HSE06 hybrid DFT gives an In-for-Zn substitution in Zn4SeS3 [P-43m, cubic] (atomically ordered alloy) (remark: this charge state isn't settled) a nearest-neighbor In-S distance (charge state +1) of 2.46 Å, a displacement of In from the lattice site in charge state +1 of 0.03 Å, a nearest-neighbor In-S distance (charge state -1) of 2.66 Å and a displacement of In from the lattice site in charge state -1 of 0.86 Å.